Simulation summary

PET-OMat-S (machine-learned potential) gives Fe substituting for Pd in CoPdZn6 in P4/mmm (1 in 4) a substitution energy of 1.28 eV.
DFT-HSE06 predicts that In_{Sn} in Y-Ga-Sn compound Y5Ga2Sn in Fmmm (substitution level 1/4) has a substitution energy of 0.74 eV.
DFT-HSE06 gives F_{B} in vanadium diboride in P-3m1 (substitution level 1/36) a substitution energy of 3.41 eV.
DFT-r2SCAN gives Mo_{Sc} (site 3 of 3) in scandium sulfide Sc5S6 in C2/m (substitution level 1/15) a substitution energy of 4.22 eV.
MACE-MPA-0+D3(BJ) (machine-learned potential) predicts that C_{N} in As3 Ga5 N1 P1 in Imm2 (substitution level 1/5) has a substitution energy of 1.80 eV.
DFT-r2SCAN predicts that Mo_{W} (site 2 of 4) in W-Ni compound W4Ni3 in P1 (substitution level 1/16) has a substitution energy of -0.18 eV.
DFT-HSE06 predicts that Mn_{Sn} in A15 Ta3Sn (substitution level 1/8) has a substitution energy of 2.83 eV.
DFT-r2SCAN gives Sr_{Ca} in Ca-Pd-Zn compound Ca2Pd3Zn in R-3m (substitution level 1/8) a substitution energy of 0.33 eV.